Computed values

Task: estimate the HISS result for the As_2O≡Ga• defect near the interface of Al2O3 on cation-ended In0.5Ga0.5As(001) (0.5 Å into the In0.5Ga0.5As from interface 2, the lower cation-terminated (001) face of In0.5Ga0.5As against Al2O3, total charge 0, reaction: Ga• + HCl → Ga-Cl + H) (remark: one path at one site in one model; the dangling bond's spin starts on another atom; not checked against measurements).
Answer: ΔE of reaction, isolated reactants to isolated products 0.48 eV

Q: What does HSE06 give for a Si dangling bond (backed by three Si, a centre of the Pb family) near the interface of SiO2 on Si(001) (model 3) (0.9 Å into the Si from interface 1, total charge 0, reaction: Si• + H2 → Si-H + H) (remark: one path at one site in one model; this method missed its lab check)?
A: The ΔE of reaction, isolated reactants to isolated products is 1.09 eV.

Task: estimate the LC-ωPBE result for a Ge dangling bond with mixed back-bonding (two Si, one Ge) near SiO2-covered relaxed Si0.5Ge0.5(001) (1.4 Å into the Si0.5Ge0.5 from interface 1, total charge 0, reaction: Ge• + HF → Ge-F + H) (remark: one path at one site in one model; not checked against measurements).
Answer: ΔE of reaction, isolated reactants to isolated products 1.23 eV

Task: estimate the LC-ωPBE result for a Ga dangling bond back-bonded to three N atoms near the HfO2/GaN(0001) interface (0.7 Å into the GaN from interface 1, the Ga face, (0001), of GaN against HfO2, total charge 0, reaction: Ga• + H2 → Ga-H + H) (remark: one path at one site in one model; not checked against measurements).
Answer: ΔE of reaction, isolated reactants to isolated products 0.88 eV

Task: estimate the LC-ωPBE result for a Si dangling bond (backed by three Si, a centre of the Pb family) near the interface of Si2N2O on a Si(001) substrate (0.8 Å into the Si from interface 1, total charge 0, reaction: Si• + HF → Si-F + H) (remark: one path at one site in one model; an end point may not be fully relaxed; not checked against measurements).
Answer: ΔE of reaction, isolated reactants to isolated products 0.43 eV

Q: What does r²SCAN give for a Si dangling bond back-bonded to two Si atoms and one O atom near the interface of a Si(001)/SiO2/Al-doped HfO2 stack (0.4 Å into the Si from interface 4, the lower (001) face of Si against SiO2, total charge 0, reaction: Si• + H2 → Si-H + H) (remark: one path at one site in one model; an end point may not be fully relaxed; the same calculation in HSE06 missed its lab check)?
A: The ΔE of reaction, isolated reactants to isolated products is 1.01 eV.